Task: estimate the r2SCAN+U result for rhombohedral Tl2InNpI6 (R3).
Answer: energy above hull 23 meV/atom and density 5.24 g/cm³

Task: estimate the r²SCAN result for orthorhombic NiPt (Cmcm).
Answer: sizes of spin moments (with spin-orbit coupling, Ni) 1.00 μB, sizes of spin moments (with spin-orbit coupling, Pt) 0.36 μB and net spin moment (with spin-orbit coupling) 1.29 μB per formula unit